* RbKP6 [P4/mcc, No. 124]: HSE energy difference ΔE with respect to the I422 ordered configuration -1.381 meV/atom